{"compound": "monoclinic HfO2", "space_group": "P21/c", "system": "Ba on Hf's site next to interstitial H, charge -3, on the O site with 3 Hf at 2.04 to 2.14 Å", "method": "r²SCAN", "net Bader charge of one oxygen atom located 3.0 Å from the centre of the defect [e]": -1.27, "net Bader charge of one oxygen atom located 3.1 Å from the centre of the defect [e]": -1.34, "net Bader charge of one oxygen atom located 3.2 Å from the centre of the defect [e]": -1.33, "net Bader charge of one oxygen atom located 3.3 Å from the centre of the defect [e]": -1.26, "net Bader charge of one oxygen atom located 3.4 Å from the centre of the defect [e]": -1.35, "net Bader charge of one hafnium atom located 3.4 Å from the centre of the defect [e]": 2.61}
{"compound": "hydroxylated monoclinic ZrO2 (-111) facet with 4.5 μ-OH groups per nm²", "system": "O atom (bonded to C, and to Zr of the surface) of intact adsorbed CoCp(CO)2, at a coverage of 0.75/nm²", "method": "r²SCAN on r²SCAN+rVV10 geometries", "ground-state partial charge on O from Bader analysis [e]": -1.20}